Calculated properties

crystal  case  theory  remark  result
bare MgO(100)  band of the antisymmetric C-H stretch of CH3 bonded to Si (4 modes per cell) at the reacting site after the step SiMe3(NMe2) → SiMe3* + NMe2*, 1.4 nm² cell  r2SCAN+rVV10  such values missed their lab check in r2SCAN+rVV10; the product may have lower forms  harmonic wavenumber of the band's lowest mode 3087 cm-1; harmonic wavenumber of the band's highest mode 3098 cm-1
TiBr₄/SiH₂Cl₂ thermal ALD of TiSi₂ on Si/Ti-terminated C54-TiSi₂(131) (a < b < c axes)  doses: 10 Pa for 2 s then 100 Pa for 10 s, with 5 s purges  a mean-field microkinetic model on rev-vdW-DF2 (worse than guessing on published processes)  this model missed its lab check; some by-products' volatility is assumed; saturation is unsure, as dense layers rebuild the surface; by-products leave only because the model's crowding weakens their binding; self-limited growth  net Si growth per cycle (400 °C) 0.42 atoms/nm²; net Ti growth per cycle (400 °C) 0.21 atoms/nm²